compound, symmetry, case, theory, remark, E_f [eV]
monoclinic Ge1 N8 Si5, "Pm, no. 6", "neutral missing N atom (VN) (site 8 of 8), relative to the pure elements, supercell of 28 atoms", RPBE+D3, doubtful: it includes the strain energy of another functional's geometry, 3.0